Simulation summary

monoclinic Hg2ZnTe3 [Cc], temperature: 300 by Boltzmann equation in PET-MAD, on a structure that the potential relaxed and DFT didn't => average κ_L at 300 K (MLIP, BTE) 1.07 W m-1 K-1, κ_L along the highest-κ_L direction (BTE, MLIP, 300 K) 1.25 W m-1 K-1, Boltzmann-transport lattice thermal conductivity κ_l along the poorest-conducting direction at 300 K from a machine-learned force field 0.81 W m-1 K-1, highest-to-lowest directional ratio of lattice thermal conductivity κ_l at 300 K obtained by solving the BTE with a machine learning potential (MLP) 1.54, MLIP-BTE average κ_lat at 300 K with no isotope scattering 1.07 W m-1 K-1, mean relative phonon linewidth at 300 K (BTE, machine-learning potential) 4.49 %
orthorhombic Cs2Zn3S4 [Ibam], temperature: 300 by Boltzmann equation in PET-MAD, on a structure that the potential relaxed and DFT didn't => average κ_L at 300 K (MLIP, BTE) 1.19 W m-1 K-1, κ_L along the highest-κ_L direction (BTE, MLIP, 300 K) 1.42 W m-1 K-1, Boltzmann-transport lattice thermal conductivity κ_l along the poorest-conducting direction at 300 K from a machine-learned force field 0.91 W m-1 K-1, highest-to-lowest directional ratio of lattice thermal conductivity κ_l at 300 K obtained by solving the BTE with a machine learning potential (MLP) 1.57, MLIP-BTE average κ_lat at 300 K with no isotope scattering 1.20 W m-1 K-1, mean relative phonon linewidth at 300 K (BTE, machine-learning potential) 3.64 %
monoclinic CaCu(SeO3)2 [C2/c], temperature: 300 by Boltzmann equation in PET-OMat, on a structure that the potential relaxed and DFT didn't (remark: without scattering by spins) => average κ_L at 300 K (MLIP, BTE) 2.06 W m-1 K-1, κ_L along the highest-κ_L direction (BTE, MLIP, 300 K) 2.78 W m-1 K-1, Boltzmann-transport lattice thermal conductivity κ_l along the poorest-conducting direction at 300 K from a machine-learned force field 1.20 W m-1 K-1, highest-to-lowest directional ratio of lattice thermal conductivity κ_l at 300 K obtained by solving the BTE with a machine learning potential (MLP) 2.31, MLIP-BTE average κ_lat at 300 K with no isotope scattering 2.07 W m-1 K-1, κ_L along a at 300 K (MLIP, BTE) 1.35 W m-1 K-1
Be4Te3Se [P-43m], temperature: 300 by Boltzmann equation in PET-MAD, on a structure that the potential relaxed and DFT didn't => average κ_L at 300 K (MLIP, BTE) 37.78 W m-1 K-1, κ_L along the highest-κ_L direction (BTE, MLIP, 300 K) 37.78 W m-1 K-1, Boltzmann-transport lattice thermal conductivity κ_l along the poorest-conducting direction at 300 K from a machine-learned force field 37.78 W m-1 K-1, highest-to-lowest directional ratio of lattice thermal conductivity κ_l at 300 K obtained by solving the BTE with a machine learning potential (MLP) 1.00, MLIP-BTE average κ_lat at 300 K with no isotope scattering 49.12 W m-1 K-1, mean relative phonon linewidth at 300 K (BTE, machine-learning potential) 0.40 %